DFT results

| Crystal | Space group | System | Method | Remark | Energy difference ΔE with respect to the unstrained lattice [meV per atom] | Mean in-plane normal stress in the tension-positive convention [GPa] |
|---|---|---|---|---|---|---|
| KMgBiI6 | P312 | +1.5% biaxial strain in the (0001) plane | r2SCAN+rVV10 | - | 1.865 | 0.478 |
| Sr₂RuAlO₆ | Fm-3m, No. 225 | +2% biaxial strain parallel to (001), zero out-of-plane strain | MACE-MPA-0 (machine-learned potential) | not the ground state | 9.896 | 6.376 |
| HfOSe | P4/nmm, No. 129 | -2.25% biaxial strain parallel to (110), zero out-of-plane strain | GGA-PBEsol | - | 19.36 | -10.09 |
| Co₂WSi₃ | P-4m2, No. 115 | ε_biax = -0.8% in the (001) plane | r2SCAN meta-GGA | - | 2.132 | -3.176 |